Calculated properties

InGa7P2As6 (Cmm2, orthorhombic) by mBEEF -> computed largest gap near E_F 0.982 eV, computed energy of the lowest unoccupied state relative to the highest occupied state 0.982 eV